* amorphous phase of InGaZnO₄ (3 K/ps quench), interstitial H (charge 0; as H on metal; nearest metals Zn at 1.8 Å, Ga at 2.2 Å, Zn at 2.4 Å, Zn at 2.6 Å and Ga at 2.7 Å): HSE06 on r²SCAN geometries (remark: not checked against measurements; a learned potential made the glass; this form is never the stable one in HSE06) square root of the second central moment of the full EPR spectrum due to In, Ga and H hyperfine interactions 19.2 mT, residual In, Ga and H hyperfine-induced ESR width without the dominant nucleus (SD of the full spectrum about its centre) 5.6 mT, spin participation ratio (as a fraction of a cell of about 170 atoms) 0.029
* gaseous Zr(OMe)3(SMe), name: (methanethiolato)trimethoxozirconium: ωB97M-V//ωB97X-D3(BJ) (remark: not checked against measurements) IE_v 8.40 eV, adiabatic ionisation energy 7.90 eV
* Ir₃ScSi₇ in #167, after r2SCAN structural relaxation: hybrid DFT (HSE06) (remark: its Fermi surface is small, so slight doping could change this greatly) ρ₀λ product along a (constant mean free path approximation) 1370 ×10⁻¹⁶ Ω m², ρ₀λ product along c (constant mean free path approximation) 1760 ×10⁻¹⁶ Ω m², ρ·λ (constant-MFP model, with ρ taken as 3/Tr σ) 1480 ×10⁻¹⁶ Ω m²
* ligand-exchange equilibrium [MoOF₃(HF)(H₂O)] + HF ⇌ [MoF₅(H₂O)] + H₂O in water: PBE0-D3(BJ)/SMD//B3LYP-D4 with no outer waters (remark: not checked against measurements, and ωB97M-V/SMD's mean absolute error on binding constants is 8.1 log units) log K at 25 °C -5.7
* displacement of 2 H₂O from aqueous [Y(H₂O)₈]³⁺ by one C₂H₄NO₂⁻ anion to form [Y(C₂H₄NO₂)(H₂O)₆]²⁺, ligand, in any protonation state: glycinate: PBE0-D3(BJ)/SMD//B3LYP-D4 with 12 explicit outer waters (remark: the same calculation in ωB97M-V/SMD missed its lab check; the method's mean absolute error on like measurements is 2.2 log units) log K for binding at 25 °C 7.1
* Mg adatom on a free-standing GaS monolayer containing a single top-layer S vacancy: r²SCAN+rVV10 (remark: this method missed its lab check; a lower state that displaces an atom of the sheet isn't counted) binding energy at the global-minimum site with respect to the free atom, positive if bound 1.05 eV, most favorable site energy measured from bulk magnesium 0.76 eV, most favorable site energy, adatom on the perfect sheet as reference -0.92 eV
* clean (111) facet of Cu, reaction Hf(NMe2)4 → C8H23HfN4* + H* (by C-H scission; Hf(NMe2)4 = tetrakis(dimethylamido)hafnium) at a full inhibitor layer of diethyl sulfide (bound by Et2S → C4H9S* + ½ H2; 2.7 per nm²), less one molecule per cell,, A = 1.48 nm² per cell: rev-vdW-DF2//r²SCAN+rVV10 (remark: not checked against measurements) ΔE_TS (vs. separated reactants) 0.30 eV, activation energy E_a referenced to the adsorbed state 1.15 eV, ΔE_r for forming the adsorbed products from the non-interacting reactants -0.14 eV
* hydroxyl-terminated wurtzite ZnO(0001) with bridging OH at a surface density of 5.6 nm⁻², B atom (in BCl; bonded to Cl, and to 2 O of the surface) of reacted BCl3 (split into BCl (on O) and 2 × Cl (on Zn)), adsorption density 0.92 nm⁻²: r²SCAN+rVV10 (remark: the slab has an unscreened polarization field; other products may be lower) B–Cl bond length 1.79 Å, closest B–O contact distance to the surface 1.30 Å, longest B–O bond length to the surface 1.42 Å, perpendicular height above the outermost heavy atom of the adsorbate-free substrate 1.3 Å
* CH₃C(CH₂)CH₃* + O* -> CH₃C(CH₂)CH₂* + OH* on Mo (111): RPBE//rev-vdW-DF2 (remark: not checked against measurements) Δ_rE for separately adsorbed species 0.00 eV
* uncovered (110) face of tungsten, surface W atom (bonded to 10 W, and to O of the adsorbate; 0.1 Å above the adsorbate-free surface's top heavy atom) beside intact adsorbed MeOH, adsorption density 0.88 nm⁻²: r²SCAN on r²SCAN+rVV10 geometries ground-state partial charge on W from Bader analysis 0.22 e, W Bader charge (core-hole state, incl. hole charge) -0.35 e
* elementary step cyclo[C(CHCH₃)CHCH(O)CHCH]* → cyclo[C(CCH₃)CHCH(O)CHCH]* + H* on the Ru(10-11) surface: harmonic transition-state theory on rev-vdW-DF2 (remark: this method missed its lab check on barriers) base-10 logarithm of the forward reaction rate constant in s⁻¹ at 200 °C 9.9, base-10 logarithm of the forward reaction rate constant in s⁻¹ at 300 °C 10.4, base-10 logarithm of the forward reaction rate constant in s⁻¹ at 400 °C 10.8, log10 of the reverse rate coefficient in s⁻¹ per surface site at 300 °C, for unit coverages of the reacting species 7.1
* TiI2 adsorbed on Si/Ti-terminated Ti5Si3(0001): rev-vdW-DF2 (remark: some starts fell apart, so it may be short-lived) adsorbate net charge from Bader charge analysis 0.03 e, work function shift on adsorption at 1 adsorbate per 1.44 nm² 0.11 eV, maximum harmonic vibrational wavenumber of the adsorbate 226 1/cm
* the gas-phase silylation Ir(acac)(cod) + Si2H6 → Ir(SiH3)(cod) + SiH3OC(CH3)(CHC(CH3)(O)), acac: acetylacetonate, cod: 1,5-cyclooctadiene: transition-state theory with Eckart tunneling on ωB97M-V//ωB97X-D3(BJ) (remark: not checked against measurements; a far lower saddle may exist) base-10 logarithm of the high-pressure-limit probability of reaction per collision at 100 °C -14.3, base-10 logarithm of the high-pressure-limit probability of reaction per collision at 200 °C -11.4, base-10 logarithm of the high-pressure-limit probability of reaction per collision at 300 °C -10.3, base-10 logarithm of the high-pressure-limit probability of reaction per collision at 400 °C -9.6
* Rh in Fm-3m, free-standing 1.76 nm thick (111) film, 8 atomic layers, with 8 F atoms/nm² adsorbed in an ordered layer on the top face, 300 K, current along [1-21]: RPBE on rescaled r²SCAN geometries (remark: not checked against measurements; for the clean film: the relaxation wasn't fully converged; for the clean film: functionals differ widely on its moments) ballistic conductance relative to the clean film along the same crystal direction 0.937
* homogeneous gas-phase protolytic reaction between SiH₂Cl₂ and HN(CH₃)₂ producing SiHCl₂N(CH₃)₂ and H₂: PBE0-D3(BJ)//ωB97X-D3(BJ) H(products) − H(reactants) at 298 K -64.4 kJ/mol
* aqueous cleavage of the Si-O bond of Si(CH3)3-OSi(OH)3 (a cluster model of a silylated oxide or low-k film) by water (helped by NH4⁺), direct mechanism with no adduct intermediate, 3 additional explicit waters, etchant concentration 1 mol/L: LC-ωPBE-D3(BJ)/SMD//B3LYP-D4 (remark: this method missed its lab check; the change with temperature is unreliable) base-10 logarithm of the per-bond Eyring rate in s⁻¹ at 80 °C and an etchant concentration of 1 mol L⁻¹ -8.1
* diamond-cubic Ge in #227, interstitial S (Sᵢ) diffusion, path: the lowest for long-range travel, charge 0: DD-r²SCAN (remark: the same calculation in r2SCAN missed its lab check) lowest principal value of the elastic dipole difference, saddle point minus orientation-averaged ground state (positive = expansive) -3.0 eV, middle eigenvalue of ΔP = P_saddle − ⟨P_ground state⟩, with ⟨ ⟩ the average over orientations (positive for lattice expansion) -0.4 eV, largest principal value of the saddle-point elastic dipole tensor relative to the orientationally averaged ground-state dipole tensor (positive for lattice expansion) 8.7 eV
* N2 adsorbed on TiN(111), with a full layer of O in the places of the next N, coverage 1.08 per nm², intact: rev-vdW-DF2 (remark: not checked against measurements; an idealized termination) E_ad (negative values indicate attraction to the surface) -0.10 eV
* vacuum-separated ZrO₂ (001) slab containing 6 cation planes and constructed from the non-centrosymmetric orthorhombic structure (space group Pca2_1), polar axis along c, uptake of 4 H₂O per face per 27 Å² cell, face polarity as cut: HSE06 on r²SCAN+rVV10 geometries (remark: the same calculation in r2SCAN+rVV10 missed its lab check; the film left that phase as it relaxed, and what it became depends on the search; rough, as the bare film leaves this phase) energy of adsorption on the initially bare film, per H₂O (negative when energetically favoured) -0.945 eV
* Hf(NMe2)4 adsorbed on amorphous HfO2 with 6.7 OH per nm², coverage 0.84 per nm², intact: RPBE-D3//r²SCAN+rVV10 (remark: not checked against measurements; one small patch, and a learned potential made the glass; at best metastable, as a reacted form is lower in r2SCAN+rVV10; a bond of the surface opens) E_ad (negative values indicate attraction to the surface) -1.83 eV
* gas-phase reaction Te(NHtBu)2 → Te(NHtBu) + NHtBu: a collision-limit estimate on ωB97M(2)//PBE0-D3(BJ) (remark: not checked against measurements) upper-limit estimate of log10(k_∞ / s⁻¹) at T = 200 °C -2.7, upper-limit estimate of log10(k_∞ / s⁻¹) at T = 300 °C 1.5, upper-limit estimate of log10(k_∞ / s⁻¹) at T = 400 °C 4.4
* clean (111)B surface of GaAs with 2×2 reconstruction, neutral Si atom on Ga's site, A = 1.66 nm² per surface cell: r²SCAN+rVV10 (remark: this method missed its lab check; its electronic state is in doubt) ΔE_seg from layer 6 to layer 2, negative when the atom prefers layer 2 -0.41 eV
* dissociative electron attachment to gas-phase SnH₂(PH₃) producing SnH₂⁻ and PH₃: r²SCAN-D4//ωB97X-D3(BJ) (remark: not checked against measurements) E_th (thermochemical, 0 K) -0.61 eV
* SiC in #186, shear displacement of 1/3[1-100] across the (0001) slip plane, 6H stacking, glide-set slip, normal tension set by 3% strain and held constant, its mechanical work counted in the energy: HSE06 on r²SCAN geometries (remark: not checked against measurements) unstable stacking fault energy γ_usf with relaxation only normal to the slip plane 3002 mJ/m², generalized stacking fault energy (GSFE) at the end of the slip path, relaxed only normal to the fault plane 1.9 mJ/m²
* 1L-HfSe₂ on polar 1L-CuInP₂Se₆, √3×√3/1×1 supercell, twist angle 30°, polar layer strained to match, its polarization pointing toward HfSe₂, which is on its Cu side: HSE06 on r²SCAN+rVV10 geometries (remark: not checked against measurements) calculated energy gap 1.28 eV
* silylation channel of the gas-phase SnCl₄ + Si₂H₆ reaction leading to Sn(SiH₃)Cl₃ + SiH₃Cl: transition-state theory with Eckart tunneling on ωB97M-V//ωB97X-D3(BJ) (remark: not checked against measurements) base-10 logarithm of the high-pressure-limit probability of reaction per collision at 100 °C -28.6, base-10 logarithm of the high-pressure-limit probability of reaction per collision at 200 °C -23.6, base-10 logarithm of the high-pressure-limit probability of reaction per collision at 300 °C -20.3, base-10 logarithm of the high-pressure-limit probability of reaction per collision at 400 °C -17.9
* gaseous GeI4, from the crystal with space group Pa-3, 8 formula units per primitive cell, hypothetical packing copied from the Si analogue: rev-vdW-DF2 dipole moment 0.00 D, lowest harmonic vibrational wavenumber 49 1/cm, mean bond length ⟨d(Ge–I)⟩ 2.534 Å
* C at the coincidence-site interface formed by Ru(0001) and wurtzite-type AlN(000-1) with N termination, one impurity atom per 0.76 nm², near-coincidence match of 4:3 surface cells, in-plane rotation 30°, misfit accommodated by straining AlN 0.5% and 0.5%: DFT (r2SCAN) (remark: this method missed its lab check; an idealized interface, with no sites tried inside the AlN) Rice-Wang strengthening energy per solute atom (positive = strengthening, negative = embrittling), solute remaining on the Ru surface -1.01 eV, change in work of separation per unit area (solute on the Ru fracture surface) -0.21 J m-2
* SiI₃N(CH₃)₂* on Si-terminated t-WSi₂(112): optB88-vdW//rev-vdW-DF2 (remark: the same calculation in rev-vdW-DF2 missed its lab check on binding energies) G_ads (harmonic), 10 Pa, 200 °C 0.24 eV, G_ads (harmonic), 10 Pa, 300 °C 0.55 eV, G_ads (harmonic), 10 Pa, 400 °C 0.86 eV
* Ir in #225, one phosphorus atom captured by a single vacancy, vacancies in thermal equilibrium, PH₃ and H₂ partial pressures of 1 bar each, neglecting compound formation: DFT (r2SCAN) (remark: not checked against measurements) base-10 logarithm of the solid solubility of phosphorus at 100 °C in atoms per matrix atom -13.8, base-10 logarithm of the solid solubility of phosphorus at 400 °C in atoms per matrix atom -6.5, base-10 logarithm of the solid solubility of phosphorus at 800 °C in atoms per matrix atom -3.0
* amorphous In-Ga-Zn oxide (In:Ga:Zn = 2:3:1), Ga atom (neighbours O at 1.81, 1.87 and 1.87 Å; H at 1.60 Å; nearest metal Zn at 3.04 Å; 1.6 Å from the defect) at an O vacancy holding two H (charge +2; as one H on metal and a hydroxyl; the missing O was bonded to 2 In, 1 Ga and 1 Zn; nearest metals Ga at 1.8 Å, In at 2.2 Å, Zn at 2.5 Å, In at 2.5 Å and In at 3.6 Å): DFT (r2SCAN) (remark: such values missed their lab check; a learned potential made the glass) ⁷¹Ga QCC (C_Q) 14.2 MHz, asymmetry parameter of the nuclear quadrupole interaction 0.80
* pseudomorphic Al0.25Ga0.75N on GaN(0001), Al atom (bonded to 1 H at 1.76 Å and 4 N at 1.93 to 2.00 Å; bonded to the added H; 0.9 Å into the Al0.25Ga0.75N from the interface at the N face (000-1) of GaN) at interstitial H (charge -1; 0.3 Å into the Al0.25Ga0.75N from the interface at the N face (000-1) of GaN) in a stack: PBEsol ΔSCF on HSE06 geometries (remark: atoms' shifts narrowly missed their lab check; one small model of the interface; the alloy is an ordered stand-in; the frozen core made Al's shifts 12% off in test molecules) Al 2p XPS peak shift towards higher binding energy from the mean peak position inside defect-free Al₀.₂₅Ga₀.₇₅N -0.63 eV, initial-state component of the Al 2p binding-energy shift, referenced to the average peak position inside the pristine Al₀.₂₅Ga₀.₇₅N -0.54 eV, screening contribution to the Al 2p core-level shift, referenced to the average inside the Al₀.₂₅Ga₀.₇₅N without the defect -0.09 eV